1. Ag2Br6NaY (space group R3): r2SCAN+rVV10 shifted to the HSE06 gap direct-transition absorption onset at α = 1 × 10⁴ cm⁻¹ 4.29 eV, calculated energy difference ΔE (absorption onset minus band gap) 0.66 eV, direct-transition absorption onset at α = 10 × 10⁴ cm⁻¹ 4.48 eV, absorption coefficient at 589 nm from direct transitions 0.00 per μm, ideal solar cell efficiency for a 0.5 μm thick absorber with direct absorption only 0.0 %
2. BaFSe (space group C2/m): r2SCAN+rVV10 shifted to the HSE06 gap direct-transition absorption onset at α = 1 × 10⁴ cm⁻¹ 3.08 eV, calculated energy difference ΔE (absorption onset minus band gap) 0.15 eV, direct-transition absorption onset at α = 10 × 10⁴ cm⁻¹ 3.54 eV, absorption coefficient at 589 nm from direct transitions 0.00 per μm, ideal solar cell efficiency for a 0.5 μm thick absorber with direct absorption only 3.6 %
3. SrMg2N2 (space group P-3m1): r2SCAN shifted to the HSE06 gap direct-transition absorption onset at α = 1 × 10⁴ cm⁻¹ 2.94 eV, calculated energy difference ΔE (absorption onset minus band gap) 0.02 eV, direct-transition absorption onset at α = 10 × 10⁴ cm⁻¹ 3.55 eV, absorption coefficient at 589 nm from direct transitions 0.00 per μm, ideal solar cell efficiency for a 0.5 μm thick absorber with direct absorption only 5.3 %
4. C2H6BiN9OS (space group P-1): r2SCAN shifted to the HSE06 gap + spin-orbit coupling direct-transition absorption onset at α = 1 × 10⁴ cm⁻¹ 3.30 eV, calculated energy difference ΔE (absorption onset minus band gap) 0.14 eV, direct-transition absorption onset at α = 10 × 10⁴ cm⁻¹ 3.52 eV, absorption coefficient at 589 nm from direct transitions 0.00 per μm, ideal solar cell efficiency for a 0.5 μm thick absorber with direct absorption only 2.1 %